First-principles data

amorphous oxide with a metal composition of In:Ga:Zn = 2:1:1, Zn atom (neighbours O at 1.92 and 1.93 Å; H at 1.64 and 1.65 Å; nearest metal In at 2.85 Å; 1.54 Å from the defect) at an O vacancy holding two H (charge 0; as two H on metals; the missing O was bonded to 1 In, 1 Ga and 1 Zn; nearest metals Zn at 1.5 Å, Ga at 2.0 Å, In at 2.2 Å, Ga at 2.8 Å and Zn at 3.7 Å) by LAK ΔSCF on r2SCAN geometries (remark: not checked against measurements; a learned potential made the glass) → Zn 2p chemical shift in binding energy, referenced to the average of all Zn sites in the defect-free film 0.31 eV
Ti_2 on clean β-Mo2N(001), most stable horizontal arrangement by DFT-PBEsol → shortest Ti-Ti distance in the cluster 2.80 Å, nearest-neighbour distance to surface N 1.91 Å, Bader net charge on the supported cluster (positive = electron-deficient) 1.39 e, sum of the Hirshfeld spin moments of the cluster atoms 0.0 μB, cluster–support adhesion energy, E_adh (gas-phase cluster fixed in the adsorbed geometry as reference, positive for binding) 8.38 eV
the gas-phase ion-pair formation e⁻ + Mo(acac)2 → Mo(acac)⁺ + acac⁻ + e⁻, acac: acetylacetonato by ωB97M-V//ωB97X-D3(BJ) (remark: not checked against measurements) → reaction threshold energy from thermochemistry at 0 K 8.08 eV
dried amorphous SiO2, with strained, exposed Si and 1.4 free OH per nm², surface O atom (bonded to Si, and to C of the adsorbate; 0.2 Å below the adsorbate-free surface's top heavy atom) beside reacted butanal (inserted into a surface Si-O bond), coverage 0.69 per nm² by PBEsol ΔSCF on r2SCAN+rVV10 geometries (remark: its lab check passed, but had no case like this; one small patch, and a learned potential made the glass; the surface is metastable, as it has a lower form; other products may be lower) → O 1s XPS binding energy referred to the vacuum level of the surface before adsorption and calibrated to a single measured peak 538.19 eV, O 1s chemical shift referenced to the substrate's own O 1s line 0.02 eV